{"formula": "monoclinic Ca3SnPb2Se6", "sg": "C2/m, no. 12", "xc": "PBEsol0", "remark": "doubtful: it includes the strain energy of another functional's geometry", "mixing enthalpy with respect to P4/mmm CaPbSe2 and P4/mmm CaSnSe2 [meV/atom]": 0.684}